First-principles data

[DFT-PBE] eta-Co2Mo4C: enthalpy of formation = -0.1 eV atom⁻¹
[DFT-PBE] W2NbCN2 (#8), (001) in-plane biaxial strain of +1.5%, no out-of-plane cell relaxation: D(E) averaged from about 0.2 eV below to about 0.2 eV above EF = 0.314 states/eV per atom
[revPBE] CsTiICl2 (P4/mmm), -1.5% uniaxial strain along [100]: total magnetic moment per atom = 0.4 μB per atom
[DFT (r2SCAN)] MgGaInO4 (#160), biaxial ε∥ = +1.5%, (0001) plane: theoretical E_gap = 2.6 eV
[HSEsol] Cd4KP3 (#166), (0001) in-plane biaxial strain of +3%, no out-of-plane cell relaxation: theoretical E_gap = 0.3 eV
[PBE+D3(BJ)] ordered RuBr1.5I1.5 (#38), biaxial ε∥ = -0.8%, (100) plane: D(E) averaged from about 0.2 eV below to about 0.2 eV above EF = 0.763 states/eV per atom, energy difference ΔE with respect to the unstrained lattice = 0.624 meV/atom, average in-plane stress (tensile positive) = -0.296 GPa
[DFT-PBEsol] GaYMg (#189): enthalpy of formation = -0.5 eV atom⁻¹
[PBEsol+D3] CdCaBr4 (#12): volume per atom = 28 Å3/atom
[DFT-PBE] SnAl2PbO6 (#123), same cell size and shape as PbRu2SnO6: D(E) averaged from about 0.2 eV below to about 0.2 eV above EF = 0.479 states/eV per atom
[SevenNet-l3i5 (machine-learned potential)] ZrAl2PbO6 (#164) (remark: without LO-TO splitting): highest phonon wavenumber at q = 0 (without LO–TO splitting) = 802 1/cm
[MACE-MPA-0 (machine-learned potential)] Zr2MoN3 (I4/mmm): elastic constant C44 = 67.02 GPa, frequency of the highest optical mode at Γ in the computed cell = 497.7 1/cm, VRH Poisson's ratio = 0.332, longitudinal wave velocity of the polycrystalline aggregate = 7.303 km s⁻¹, S-wave velocity of the polycrystalline material = 3.659 km s⁻¹, Debye temperature from elastic constants = 538.5 K
[DFT-PBEsol] NiPtGeSi (#6): minimum distance from Pt to its nearest neighbors = 2.373 Å, maximum first-shell Pt–neighbour separation r_max = 2.935 Å